Task: estimate the PBEsol result for hexagonal Cd3Al2Si3C2 (P-6m2) (under 3 GPa pressure).
Answer: density of states within about 0.2 eV of the Fermi level 0.401 states/eV per atom

Q: What does PBE give for InP (P-6m2)?
A: The density of states within about 0.2 eV of the Fermi level is 0.494 states/eV per atom, the mean Fermi velocity is 8.392 10⁵ m/s, the shear modulus (Hill average) is 21.61 GPa, the Young's modulus (Hill average) is 58.31 GPa and the energy relative to the R-3m structure is 306.9 meV/atom.
In the lab, InP (F-43m) shows a shear modulus of 33 GPa. In the lab, InP (zincblende, F-43m) shows a Young's modulus of 93.8 GPa (isotropic polycrystal average).

Q: What does TPSS give for hexagonal AgAl (P-6m2) (biaxially strained by -2% in the (0001) plane)?
A: The density of states within about 0.2 eV of the Fermi level is 0.240 states/eV per atom, the mean Fermi velocity is 10.03 10⁵ m/s and the mean in-plane stress, positive in tension is -3.395 GPa.

Task: estimate the PBE result for trigonal CuGaS2 (P3m1) ((10-10) biaxial strain, ε∥ = +2%, ε⊥ = 0) (remark: doubtful: the average over energy may be far from the value at the Fermi level itself, and can even change the other way).
Answer: density of states within about 0.2 eV of the Fermi level 0.160 states/eV per atom

Task: estimate the PBEsol result for trigonal MoGeC2 (P3m1).
Answer: density of states within about 0.2 eV of the Fermi level 0.422 states/eV per atom

Q: What does r2SCAN give for cubic Co2P (Fm-3m)?
A: The density of states within about 0.2 eV of the Fermi level is 0.453 states/eV per atom and the mean Fermi velocity is 5.592 10⁵ m/s.

Task: estimate the rev-vdW-DF2 result for trigonal WNbSe3Te (P3m1) ((0001) biaxial strain, ε∥ = +3%, ε⊥ = 0).
Answer: density of states within about 0.2 eV of the Fermi level 0.529 states/eV per atom and mean in-plane stress, positive in tension 5.060 GPa

Q: What does LAK give for tetragonal CaAl2 (I4/mmm)?
A: The density of states within about 0.2 eV of the Fermi level is 0.375 states/eV per atom.

Q: What does PBE+D3(BJ) give for trigonal WReSTe3 (P3m1)?
A: The density of states within about 0.2 eV of the Fermi level is 0.506 states/eV per atom.

Q: What does PBE+D3(BJ) give for hcp Cu ((0001) biaxial strain, ε∥ = +1.6%, ε⊥ = 0)?
A: The density of states within about 0.2 eV of the Fermi level is 0.326 states/eV per atom, the mean Fermi velocity is 9.891 10⁵ m/s and the energy relative to the unstrained cell is 5.776 meV/atom.

Task: estimate the PBE result for rock-salt TiN (Fm-3m).
Answer: density of states within about 0.2 eV of the Fermi level 0.424 states/eV per atom, mean Fermi velocity 7.050 10⁵ m/s, shear modulus (Hill average) 183.2 GPa, Young's modulus (Hill average) 450.5 GPa, elastic constant C11 576.9 GPa and elastic constant C12 128.1 GPa
In experiments on it, the shear modulus is 210 GPa (polycrystal, 298 K), the Young's modulus is 350 GPa, the C11 is 625 GPa (cubic) and the C12 is 165 GPa (cubic).

Task: estimate the PBE result for tetragonal Pb2ZrNbO6 (P4/mmm) (uniaxially strained by -2.25% along [001]).
Answer: density of states within about 0.2 eV of the Fermi level 0.363 states/eV per atom and uniaxial stress, positive in tension -5.872 GPa

Q: What does rSCAN give for orthorhombic HfTiN (Pmn21) (uniaxially strained by +1.6% along [010])?
A: The density of states within about 0.2 eV of the Fermi level is 0.435 states/eV per atom.

Q: What does LDA give for fcc Al?
A: The density of states within about 0.2 eV of the Fermi level is 0.393 states/eV per atom and the mean Fermi velocity is 15.15 10⁵ m/s.

Task: estimate the revPBE result for PtNi3Si4 (Pm) (at 2.5 GPa).
Answer: density of states within about 0.2 eV of the Fermi level 0.292 states/eV per atom

Task: estimate the PBEsol result for a 2D sheet of Ta3Se2S4.
Answer: density of states within about 0.2 eV of the Fermi level 0.764 states/eV per atom

Task: estimate the PBEsol result for TiNbO4 (I-4m2) (+1.6% uniaxial strain along [110], other dimensions held).
Answer: density of states within about 0.2 eV of the Fermi level 0.631 states/eV per atom, spin polarisation near the Fermi level 54.40 %, largest spin moment on one atom 0.358 μB, energy relative to the unstrained cell 2.537 meV/atom and uniaxial stress, positive in tension 4.554 GPa

Task: estimate the r2SCAN result for orthorhombic ordered Hf0.75Ti0.25B (Cmmm) (under 9 GPa pressure).
Answer: density of states within about 0.2 eV of the Fermi level 0.472 states/eV per atom

Q: What does vdW-DF-cx give for orthorhombic AuIn3PAs3 (Amm2)?
A: The density of states within about 0.2 eV of the Fermi level is 0.357 states/eV per atom.

Task: estimate the rev-vdW-DF2 result for trigonal MoNbSeTe3 (P3m1) (lattice fixed to that of MoVSeTe3).
Answer: density of states within about 0.2 eV of the Fermi level 0.654 states/eV per atom

Q: What does LDA give for rhombohedral InAg3O2 (R-3m) (under 7.5 GPa pressure)?
A: The density of states within about 0.2 eV of the Fermi level is 0.190 states/eV per atom.

Task: estimate the PBE result for tetragonal PtAl2 (I4/mmm) (biaxially strained by -2% in the (001) plane).
Answer: density of states within about 0.2 eV of the Fermi level 0.230 states/eV per atom, mean Fermi velocity 9.658 10⁵ m/s, energy relative to the unstrained cell 11.25 meV/atom and mean in-plane stress, positive in tension -6.049 GPa

Task: estimate the optB88-vdW result for hexagonal diamond Sn (P63/mmc) (remark: doubtful).
Answer: density of states within about 0.2 eV of the Fermi level 0.053 states/eV per atom

Q: What does optB88-vdW give for rock-salt NbC (Fm-3m)?
A: The density of states within about 0.2 eV of the Fermi level is 0.379 states/eV per atom, the mean Fermi velocity is 7.822 10⁵ m/s, the shear modulus (Hill average) is 198.1 GPa, the Young's modulus (Hill average) is 485.6 GPa, the elastic constant C11 is 645.3 GPa and the elastic constant C12 is 120.2 GPa.
Measurements on NbC (Fm-3m) find a shear modulus of 182 GPa, a Young's modulus of 580 GPa, a C11 of 620 GPa (rock salt, single crystal) and a C12 of 200 GPa (rock salt, single crystal).